{"formula": "La8Si5Sb", "sg": "I-4", "xc": "r²SCAN", "density of electronic states at ε_F [per eV per atom]": 0.71}